Simulation summary

BaMg₂P₂ [P3̄m1] / hybrid DFT (HSE06) / computed band gap: 1.8 eV
Bi₂I₅LaTe₂ [C2/m] / HSE06+D3 / cell volume per atom: 37 Å³ per atom
O₅PTa [Imm2] / DFT (r2SCAN) (remark: without LO-TO splitting) / highest phonon wavenumber at q = 0 (without LO–TO splitting): 1106 cm⁻¹
RbSeO2F [P212121] / DFT (r2SCAN) / formation energy: -1.6 eV per atom
O₂Te [P2₁2₁2₁] / r2SCAN+D4 / density: 5.75 g/cm^3 / decomposition energy (negative if stable): -60 meV per atom; vs lab value: O2Te (paratellurite, P43212): density 6.018 g/cm³ (X-ray)
CuSe [F4̄3m] / DFT (r2SCAN) / formation energy: -0.2 eV per atom; vs lab value: CuSe (P63/mmc): formation enthalpy -39.5 kJ/mol, or -0.205 eV/atom (298 K)
Ba₂CuSi [P6₃/mmc] / PBEsol with the coupling to phonons / Sommerfeld coefficient: 13.68 mJ/(mol K²)
AuLiZn₂ [Fm3̄m] / r2SCAN, for the best-conducting or the mean polarisation / ħω_p of the lowest plasmon (most conductive polarisation or polarisation average): 8.52 eV
Ba₂IP₇ [P2₁/m] / r2SCAN+rVV10 / net magnetic moment μ: 0.0 μ_B/atom
monoclinic O₃RbTa [C2/m], gap: G0W0 / the Bethe-Salpeter equation (on r2SCAN's bands, from G0W0's gap) / computed first bright exciton energy (based on the G0W0 gap): 5.08 eV
K₅Na₅O₈Tl₂ [Pmc2₁] / DFT (r2SCAN) / cell volume per atom: 17 Å³ per atom
KNaO₄Te [Pmc2₁] / DFT (r2SCAN) / total (electronic + ionic) dielectric constant: 9